DFT results

1. Ga-Zn-O in the amorphous phase (Ga:Zn at. ratio 1:2), O atom (of a hydroxyl; neighbours Ga at 1.85 Å (which has 4 O), Zn at 2.00 Å (4 O), Zn at 2.32 Å (5 O); H at 1.002 Å; 1.0 Å from the defect) at interstitial H (charge +1; as a hydroxyl; nearest metals Zn at 2.2 Å, Ga at 2.5 Å, Zn at 2.5 Å, Zn at 2.9 Å and Ga at 3.0 Å): r2SCAN with a full core hole (remark: such values missed their lab check; a learned potential made the glass) O K-edge NEXAFS onset shift referenced to the same atom without the defect 1.74 eV, O K-edge absorption centroid shift relative to the same atom without the defect 0.90 eV
2. asymmetric coincidence-site-lattice GB in bcc Mo, Σ = 75, 52.2°, (3 $\bar{4}$ 0)/(2 $\bar{1}$1 10), with S interstitial, site 67 of 93, sorted from most to least stable with an ML potential, 0.67 solute atoms nm⁻²: RPBE (remark: not checked against measurements) binding energy relative to the solute's most stable bulk Mo site, negative when bound -0.13 eV
3. Q³ α-cristobalite SiO$_{2}$(101) surface (4.9 SiOH nm⁻²), band of the O-H stretch of hydrogen-bonded OH bonded to Hf and Si (one mode per cell) at the reacting site before the step O-HfCl3* + H → O-HfCl2* + HCl (earlier: HfCl4 binds at O-H and loses Cl as HCl), 1.6 nm² supercell: PBEsol average length of the stretching bonds 0.998 Å
4. monoclinic gallium oxide, Li-S pair ($\mathrm{Li_{Ga}}$–$\mathrm{S_{O}}$), charge +1, spin 1/2, on the Ga site with 4 O at a mean 1.84 Å and the O site with 3 Ga at a mean 1.91 Å, about C1 symmetry, nucleus: S with 1 O at 1.59 Å, 1 Ga at 2.38 Å and 1 Li at 2.47 Å, part of the defect and with the most spin: DD-PBE0 on HSE06 geometries (remark: this charge is never the stable one; the isotropic part lacks core polarization) ³³S hfcc a$_{iso}$ 33.4 MHz, uniaxial hyperfine constant (A∥ − a)/2 of sulfur-33 74.0 MHz
5. excess Ni atom dissolved in OSG (SiCOH) with 1 methyl : 3 Si, charge state 0, averaged over cells: r²SCAN (remark: the glass is a bond-switching model) atoms-in-molecules charge of Ni in the pre-migration state -0.06 e, total magnetic moment in the initial state of migration 0.0 μ_B, NN distance of Ni (initial state, IS, of the migration path) 1.79 Å, distortion energy of the amorphous matrix in the initial state of migration 3.68 eV
6. clean monoclinic HfO$_{2}$($\bar{1}$11), reaction InMe3 → InMe2* + Me* (dissociative adsorption), 1.31 nm² surface cell: r2SCAN+rVV10 (remark: the saddle may be that of another motion) theoretical gap between the highest occupied and lowest unoccupied levels of the thin slab at the transition state (surface states included) 3.62 eV
7. unterminated 4H-SiC(11$\bar{2}$0) surface, surface C atom (bonded to H and 3 Si; level with the adsorbate-free surface's top heavy atom) beside reacted HCl (split into Cl (on Si) and H (on C)), areal coverage of 0.93 per square nanometer: r2SCAN on r2SCAN+rVV10 geometries (remark: other products may be lower) C Bader charge (ground state) -2.15 e, final-state partial charge on C from Bader analysis, including the charge of the core hole -2.08 e
8. reaction SiCl$_{3}$OC(CH$_{3}$)(CHC(CH$_{3}$)(O))* ⟶ acac* + SiCl$_{3}$* on a ScSi(010) slab terminated by Sc and Si (cell axes ordered c < a < b), acac: acetylacetonate: harmonic transition-state theory on optB88-vdW//rev-vdW-DF2 (remark: the same calculation in rev-vdW-DF2 missed its lab check on barriers; a lower, chelated state may have been missed; the path may rise further; it probably has a faster way to split; only an estimate, as no saddle converged) log10(k$_{1}$/s⁻¹), forward step, T = 200 °C 11.5, log10(k$_{1}$/s⁻¹), forward step, T = 300 °C 11.7, log10(k$_{1}$/s⁻¹), forward step, T = 400 °C 11.7
9. In-Ga-O in the amorphous phase (In:Ga at. ratio 1:5), Ga atom (bonded to 4 O; 2.38 Å from the defect) at an O vacancy (charge +2; the missing O was bonded to 3 Ga; nearest metals Ga at 1.4 Å, Ga at 2.2 Å, Ga at 2.4 Å, Ga at 3.4 Å and Ga at 3.5 Å): r²SCAN (remark: not checked against measurements; a learned potential made the glass; the structure isn't a minimum in HSE06; includes a lasting rearrangement of the glass; without the cell's charged background, about 0.2 eV higher per unit of positive charge; with the core hole its sign may differ) initial-state ΔBE(Ga 1s) vs. the Ga mean in the defect-free film 0.10 eV, initial-state Ga 1s core-level binding energy shift relative to the same atom in the defect-free structure 0.36 eV
10. hydroxylated m-ZrO$_{2}$($\bar{1}$11) with 4.5 bridging OH/nm², band of the Hf-O stretch of O bonded to Hf and three Zr (mixed with the Zr-O stretch of O bonded to Hf and three Zr; Zr-O stretch of O bonded to Hf and Zr; one mode per cell) at the reacting site before the step O-H* + O-HfCl3* → (O)2HfCl2* + HCl (earlier: HfCl4 binds at O-H and loses Cl as HCl), 1.3 nm² supercell: PBEsol (remark: such values missed their lab check in r2SCAN+rVV10; less sure, as it couples to atoms that were held) wave number (harmonic) 521 cm^-1
11. the reaction cyclo[C(CH2CH3)CH(O)CHCHCH]* + O* → cyclo[C(CHCH3)CH(O)CHCHCH]* + OH* on Rh(100): rev-vdW-DF2 d$_{TS}$(C-H), breaking bond 1.36 Å, r(H···O) of the newly forming bond in the transition structure 1.20 Å, imaginary frequency of the transition state (magnitude, rigid slab) 1265 cm^-1, net QTAIM charge on the adsorbate in the transition state -1.12 e, zero-point energy correction to the forward activation energy -0.11 eV
12. CH$_{3}$CH$_{2}$OH(a) → CH$_{3}$CH$_{2}$O(a) + H(a) on Ru(0001) precovered with 2.9 trimethylenemethane/nm², 1.02 nm² cell, tmm: trimethylenemethane: r2SCAN+rVV10//rev-vdW-DF2 (remark: the same calculation in rev-vdW-DF2 missed its lab check on clean surfaces' barriers; it binds differently on the clean surface) TS energy shift, covered minus clean surface, gas-referenced 0.52 eV
13. (111)-oriented germanium in which every top surface atom carries one H atom, etch step (*Ge)SiH3 + HCl(g) → *GeH + SiH3Cl(g) (HCl breaking the last Si-Ge back bond), 1.25 nm² supercell: r2SCAN+rVV10 (remark: its k-points omit Γ, so the gap may be too wide) highest occupied level of the slab relative to the vacuum level before reaction -4.67 eV, lowest unoccupied orbital energy of the initial slab on the absolute vacuum scale -3.19 eV, top of the slab's occupied states relative to vacuum at the end of the step, with any evolved gas removed -4.69 eV
14. aluminum nitride (AlN), P on the Al site, charge -2, Cs symmetry, atom: the defect's P, with 2 N and 2 Al as neighbours: r²SCAN on-site force constant along the stiffest axis (all other atoms fixed) 18.1 eV/Å², second-largest eigenvalue of the single-atom Hessian (all other atoms frozen) 13.9 eV/Å², on-site IFC (softest axis, other atoms fixed) 12.6 eV/Å²
15. In-Ga-O in the amorphous phase (In:Ga at. ratio 3:1), Ga atom (bonded to 4 O; to 5 O without the defect; 3.69 Å from the defect) at interstitial H (charge -1; as H on metal; nearest metals In at 1.8 Å, Ga at 2.1 Å, In at 2.7 Å, In at 2.9 Å and In at 3.3 Å): r²SCAN (remark: not checked against measurements; a learned potential made the glass; usually not the lowest form at this charge; without the cell's charged background, about 0.2 eV higher per unit of positive charge; with the core hole its sign may differ) initial-state ΔBE(Ga 1s) vs. the Ga mean in the defect-free film 0.11 eV, initial-state Ga 1s core-level binding energy shift relative to the same atom in the defect-free structure 0.09 eV
16. Ce-substituted Pca2₁ ZrO$_{2}$, 6.25% of cation sites, +1% biaxially strained (111) film, disorder represented by a single Zr$_{30}$Ce$_{2}$O$_{64}$ SQS, concerted polarization flip via Pbcm as the oxygens pass between cations from one side of their plane to the other: r2SCAN+rVV10 V‡ per cation site 34.15 Å³, theoretical E$_{g}$ (at the transition state) 2.4 eV
17. AlI3 adsorbed on Al-terminated θ-CuAl2(001) precovered with 2.2 Me-amd per nm², 1.83 nm² cell, Me-amd: N,N'-dimethylacetamidinate: optB88-vdW//rev-vdW-DF2 (remark: the same calculation in rev-vdW-DF2 missed its lab check on clean surfaces; the layer rearranges into a higher form than its reference, and a lower one may exist; the layer has a lower arrangement that the search missed) chemisorption or physisorption energy (negative if bound) -2.78 eV
18. gas-phase dissociation ZrCl3(hfac)⁻ → ZrCl2(hfac) + Cl⁻, hfac: hexafluoroacetylacetonato: ωB97M-V//ωB97X-D3(BJ) (remark: not checked against measurements) dissociation energy D_0 3.20 eV
19. amorphous 1:3:2 indium-gallium-zinc oxide, O atom (bonded to 1 In and 2 Ga at 1.84 to 2.15 Å), pristine, quenched model 6: HSE06 on r2SCAN geometries (remark: such values missed their lab check; a learned potential made the glass) ¹⁷O NMR quadrupolar coupling parameter C_Q 5.67 MHz
20. corundum (alumina), Zn-H pair ($\mathrm{Zn_{Al}}$–$\mathrm{H_{i}}$), charge -1, spin 1/2, about C3 symmetry, nucleus: Al with 6 O at 1.86 to 1.98 Å, 2.79 Å from the atom with the most spin, mean of 6 alike: HSE06 (remark: this charge is never the stable one; the isotropic part lacks core polarization) smallest-magnitude principal value of the ²⁷Al hyperfine tensor -1.73 MHz, principal ²⁷Al hyperfine coupling of second-largest magnitude -3.53 MHz, largest-magnitude principal value of the ²⁷Al hyperfine tensor -3.80 MHz
21. silicon (Si), Zn-Co pair ($\mathrm{Zn_{Si}}$–$\mathrm{Co_{i}}$), charge -1, spin 1, about C3v symmetry, nucleus: Si with 4 Si at 2.36 to 2.39 Å and 1 Co at 2.78 Å, 2.78 Å from the atom with the most spin, mean of 3 alike: r2SCAN on HSE06 geometries atomic spin population (Voronoi partitioning) -0.005 electrons
22. iridium (Ir) [Fm$\bar{3}$m], random distribution of Ti on the Ir sublattice, concentration of 12.0 per 100 host sites: PBEsol volumetric mass density 20.5 g/cm3, volume change relative to the perfect crystal with the same number of lattice sites (uncertainty at least 0.5 percentage points) 0.4 %
23. single H-for-Al substitution 2.1 Å under the mixed Al–Ru termination of RuAl(110), including vacancy formation, with H sitting at the side of the vacancy: rev-vdW-DF2 (remark: metastable, as a structure with a displaced host atom lies over 1 eV lower) height of H relative to the top atomic plane of the clean surface -1.75 Å, off-site displacement of H 1.11 Å, H–Ru NN distance 1.70 Å, H–Al NN distance 2.12 Å, partial charge on H from Bader analysis -0.15 e, greatest distance moved by a host atom 0.58 Å
24. clean Ni(111), ordered monolayer of the phosphonic acid C6H7O3P (R-PO(OH)2 → RPO3* + H2, R = phenyl), surface density 3.21 molecules per nm², 1 in each cell: optB88-vdW on rev-vdW-DF2 geometries (remark: not checked against measurements) energy of reaction per attached molecule starting from the unfunctionalised substrate and the gas (negative if downhill) -1.28 eV
25. one N2 molecule on free-standing graphene with a divacancy, permeation TS: r2SCAN+rVV10 (remark: bonds of the sheet break open; the gas bonds to the opening on its way, and may stay there; the molecule splits and forms again on the way; the molecule can also react with the sheet; within the noise) adsorbate harmonic frequency with the sheet frozen (5th highest mode) 99 cm^-1
26. Cl/Si$_{0.5}$Ge$_{0.5}$(100)-(2×1) with two Cl per dimer, one on each atom, surface Si atom (bonded to 2 Si and Ge, and to Cl of the adsorbate; 3.4 Å below the adsorbate-free surface's top heavy atom) beside reacted Cl2 (split into 2 × Cl (on Si)), areal coverage of 0.82 per square nanometer: r2SCAN ΔSCF on r2SCAN+rVV10 geometries (remark: one random arrangement of the alloy; other products may be lower) Si 2p3/2 core ionization energy (relative to the vacuum level of the surface with no adsorbate, calibrated using one experimental peak) 106.13 eV, ΔBE(Si 2p3/2) vs. the substrate peak 0.83 eV, initial-state term of ΔE$_{B}$(Si 2p3/2) relative to the substrate line 0.67 eV, final-state term of ΔE$_{B}$(Si 2p3/2) relative to the substrate peak 0.16 eV
27. O vacancy with one H inside, in amorphous InWO (cation ratio In:W = 5:1), avg. over sites: DD-PBE0 (remark: a learned potential made the glass; not checked against measurements) energy of reaction per H for incorporation of H from H$_{2}$ gas into the vacancy, q = 0 before and +1 after filling, E$_{F}$ at CBM (negative = exothermic) 0.00 eV
28. the third transition state in the aqueous cleavage of the Si-Si bond of SiH2(SiH3)-SiH3 (a cluster model of silicon) by HF2⁻, 2 further explicit waters, etchant at 1 mol/L, associative path; at this point: Si-O forms and 2 H transfers: ωB97M-V/SMD//B3LYP-D4 IAO charge on the central Si atom 0.89 e, IAO charge on the leaving Si -0.16 e, Wiberg bond order of the Si–O bond being formed 0.15
29. GaN(10$\bar{1}$0) passivated with a single NH$_{2}$ on every outermost Ga and a single H on every outermost N, etch step *Ga + *NH2 + HF(g) + H2O(g) → *Ga-F + H2O(g) + NH3(g) (HF turning NH2 into NH3, with H2O as the proton's relay), 0.99 nm² supercell: r2SCAN+rVV10 (remark: not checked against measurements) kinetic barrier relative to an intermediate state 0.34 eV, energy of the transition state with respect to the infinitely separated reactants -1.43 eV, reverse barrier from an intermediate 0.27 eV
30. amorphous In-Ga-Zn oxide (In:Ga:Zn = 10:1:1), In atom (bonded to 5 O; 3.83 Å from the defect) at interstitial H (charge -1; as H on metal; nearest metals Ga at 1.6 Å, In at 2.9 Å, In at 3.1 Å, Zn at 3.2 Å and In at 3.3 Å): LAK on r2SCAN geometries (remark: such values missed their lab check, which had only other elements; a learned potential made the glass; the structure isn't a minimum in HSE06; usually not the lowest form at this charge; the sign means little, as η is near 1) ¹¹⁵In C_Q -91 MHz
31. niobium diboride (NbB$_{2}$) [P6/mmm], vacancy-mediated Zr diffusion, substitutional on the Nb site, paired with V_Nb: r²SCAN Bader atomic charge of zirconium in the transition-state configuration 1.58 e, local magnetic moment on Zr in the transition state 0 μ_B, saddle-point relaxation volume 4.3 Å³, minimum Zr-B distance at the transition state 2.19 Å, minimum Zr-Nb distance at the transition state 2.79 Å
32. β-Si$_{3}$N$_{4}$(0001) (Cl: 6.0 nm⁻², NH: 6.0 nm⁻²), etch step (*N)2(*NH)SiCl + HCl(g) → (*N)(*NH)SiCl2 + *NH (HCl breaking the Si-N back bond (to *N)), 1.50 nm² supercell: rev-vdW-DF2//r2SCAN+rVV10 (remark: not checked against measurements) energy change on adsorption of the intact reactant (negative if bound) -0.16 eV, reaction energy ΔE at the best site identified (product minus isolated reactants) 0.93 eV